{"compound": "hydroxyl-covered anatase TiO2(001) with a terminal OH density of 4.7 × 10¹⁴ cm⁻²", "system": "surface O atom (bonded to Ti, and to Ti of the adsorbate; 0.3 Å above the adsorbate-free surface's top heavy atom) beside the adsorbed product of the step O-Ti(OEt)3* + H2O → O-Ti(OH)(OEt)2* + EtOH (earlier: Ti(OEt)4 monomer binds at O-H and loses OEt as EtOH), θ = 0.78 nm⁻²", "method": "HSE06 ΔSCF on r2SCAN+rVV10 geometries", "remark": "its lab check passed, but had no case like this; the real surface's full reconstruction is left out; the product may have lower forms", "core-level O 1s binding energy (from the vacuum level of the adsorbate-free surface, calibrated to one measured line) [eV]": 535.39, "core-level O 1s binding-energy shift (relative to the substrate's own line) [eV]": -0.36}